r2SCAN on HSE06 geometries gives the lanthanum-hydrogen pair (La_Hf–H_i) in HfO2 (Pca2_1) (charge -1, spin 1/2, about C1 symmetry, nucleus: O with 4 Hf at 2.10 to 2.29 Å and 1 H at 2.22 Å, 2.22 Å from the atom with the most spin) (remark: this charge is never the stable one; the electron may be partly the host's own; in a test radical the isotropic part was over 25% off the all-electron value) an isotropic ¹⁷O hyperfine coupling a of -35.7 MHz and an axial ¹⁷O hyperfine coupling b (A∥ = a + 2b) of -7.99 MHz.
PBEsol on HSE06 geometries predicts that the nitrogen-vacancy pair (N_O–V_O) in theta-Al2O3 (charge 0, spin 1/2, on the O site with 3 Al at a mean 1.83 Å and the O site with 4 Al at a mean 1.93 Å, about Cs symmetry, nucleus: O with 4 Al at 1.78 to 1.99 Å, 1.78 Å from the atom with the most spin) (remark: this charge is never the stable one) has an isotropic ¹⁷O hyperfine coupling a of -20.5 MHz, an axial ¹⁷O hyperfine coupling b (A∥ = a + 2b) of -3.54 MHz, a quadrupole coupling eQVzz/h of ¹⁷O of -1.01 MHz and a net spin on the atom (in its Voronoi cell) of 0.022 electrons.
HSE gives Li on Ga's site in beta-Ga2O3 (C2/m) (charge +1, spin 3/2, on the Ga site with 4 O at a mean 1.84 Å, about Cs symmetry, nucleus: O with 3 Ga at 1.85 to 2.01 Å, 4.91 Å from the atom with the most spin, mean of 2 alike) (remark: the ground state is unsure) an isotropic ¹⁷O hyperfine coupling a of -12.3 MHz, an axial ¹⁷O hyperfine coupling b (A∥ = a + 2b) of -8.45 MHz, a quadrupole coupling eQVzz/h of ¹⁷O of 3.12 MHz, a field-gradient asymmetry η of 0.10, a net spin on the atom (in its Voronoi cell) of 0.143 electrons and a net s spin on the atom (in its PAW sphere) of 0.005 electrons.
PBEsol on HSE06 geometries gives the aluminum-aluminum pair (Al_Hf–Al_Hf) in ZrHfO4 (Pc) (polar orthorhombic phase, Hf and Zr in alternate (001) planes, charge -1, spin 1/2, about C1 symmetry, nucleus: O with 1 Al at 2.03 Å, 1 Hf at 2.05 Å, 1 Zr at 2.18 Å and 1 O at 2.24 Å, 2.24 Å from the atom with the most spin) (remark: this charge is never the stable one) an isotropic ¹⁷O hyperfine coupling a of -49.0 MHz, an axial ¹⁷O hyperfine coupling b (A∥ = a + 2b) of -43.5 MHz, a quadrupole coupling eQVzz/h of ¹⁷O of -3.39 MHz and a net spin on the atom (in its Voronoi cell) of 0.277 electrons.
r2SCAN on HSE06 geometries predicts that C on O's site next to S on O's site in α-quartz SiO2 (P3221) (charge +1, spin 1/2, about C1 symmetry, nucleus: O with 2 Si at 1.61 to 1.62 Å, 2.69 Å from the atom with the most spin) (remark: in a test radical the isotropic part was over 25% off the all-electron value) has an isotropic ¹⁷O hyperfine coupling a of -6.42 MHz and an axial ¹⁷O hyperfine coupling b (A∥ = a + 2b) of -5.23 MHz.
PBEsol on HSE06 geometries gives the aluminum-fluorine pair (Al_Zr–F_i) in monoclinic ZrO2 (charge -1, spin 1/2, about C1 symmetry, nucleus: O with 3 Zr at 2.05 to 2.11 Å, 4.6 Å from the atom with the most spin) (remark: this charge is never the stable one) an isotropic ¹⁷O hyperfine coupling a of -4.17 MHz, an axial ¹⁷O hyperfine coupling b (A∥ = a + 2b) of -4.65 MHz, a quadrupole coupling eQVzz/h of ¹⁷O of -0.64 MHz and a net spin on the atom (in its Voronoi cell) of 0.029 electrons.
HSE gives the oxygen-oxygen pair (O_i–O_i) in cubic Y2O3 (charge +1, spin 1/2, about C1 symmetry, nucleus: O with 4 Y at 2.27 to 2.32 Å, 2.68 Å from the atom with the most spin) an isotropic ¹⁷O hyperfine coupling a of -2.95 MHz, an axial ¹⁷O hyperfine coupling b (A∥ = a + 2b) of -4.86 MHz, a quadrupole coupling eQVzz/h of ¹⁷O of -0.79 MHz, a field-gradient asymmetry η of 0.61, a net spin on the atom (in its Voronoi cell) of 0.026 electrons and a net s spin on the atom (in its PAW sphere) of 0.001 electrons.
PBEsol on HSE06 geometries gives vanadium incorporated on the magnesium sublattice in MgO (Fm-3m) (charge +1, spin 1, about D4h symmetry, nucleus: O with 1 V at 2.08 Å and 5 Mg at 2.11 to 2.14 Å, 2.08 Å from the atom with the most spin, mean of 2 alike) an isotropic ¹⁷O hyperfine coupling a of 1.74 MHz, an axial ¹⁷O hyperfine coupling b (A∥ = a + 2b) of 2.03 MHz, a quadrupole coupling eQVzz/h of ¹⁷O of -1.55 MHz and a net spin on the atom (in its Voronoi cell) of 0.049 electrons.